Formula  System  Method  Remark  Result
amorphous Al<sub>2</sub>O<sub>3</sub> surface at a coverage of 7.2 OH per nm²  surface Al atom (bonded to 5 O, and to O of the adsorbate; 1.9 Å below the adsorbate-free surface's top heavy atom) beside intact adsorbed Hf(OEt)4, θ = 0.45 nm⁻²  HSE06 ΔSCF on r2SCAN+rVV10 geometries  its lab check passed, but had no case like this; one small patch, and a learned potential made the glass; the surface is metastable, as it has a lower form; its calibration, in a metal, may not carry over; a bond of the surface opens  Al 2p3/2 core ionization energy (relative to the vacuum level of the surface with no adsorbate, calibrated using one experimental peak) 79.34 eV
partially F-terminated AlN(0001) (three F to every four top Al atoms)  surface Al atom (bonded to 3 N and F; 1.8 Å below the adsorbate-free surface's top heavy atom) beside intact adsorbed H2O, θ = 1.00 nm⁻²  r2SCAN ΔSCF on r2SCAN+rVV10 geometries  its lab check passed, but had no case like this; the slab has an unscreened polarization field; the slab's own field lowers the top's lines by roughly 0.55 eV against the substrate's; its calibration, in a metal, may not carry over; a bond of the surface opens  Al 2p3/2 core ionization energy (relative to the vacuum level of the surface with no adsorbate, calibrated using one experimental peak) 81.04 eV
clean Al(111)  surface Al atom (bonded to 9 Al, and to Cl of the adsorbate; 0.2 Å above the adsorbate-free surface's top heavy atom) beside reacted SiHCl3 (split into Cl2HSi (on Al) and Cl (on Al)), θ = 0.91 nm⁻²  r2SCAN ΔSCF on r2SCAN+rVV10 geometries  its lab check passed, but had no case like this; other products may be lower  Al 2p3/2 BE (vs. E<sub>F</sub>, one-point calibration to experiment) 72.97 eV; Al 2p3/2 relative binding energy (substrate line set to zero) 0.32 eV; initial-state component of the Al 2p3/2 binding energy shift with respect to the substrate line 0.40 eV; Al 2p3/2 final-state shift vs. the substrate line -0.08 eV
clean Ge(100)-p(2×2) with buckled dimers  Al atom (bonded to O and 2 C, and to Ge of the surface) of intact adsorbed AlMe2(OiPr), θ = 0.78 nm⁻²  HSE06 ΔSCF on r2SCAN+rVV10 geometries  its lab check passed, but had no case like this; its calibration, in a metal, may not carry over  Al 2p3/2 core ionization energy (relative to the vacuum level of the surface with no adsorbate, calibrated using one experimental peak) 77.50 eV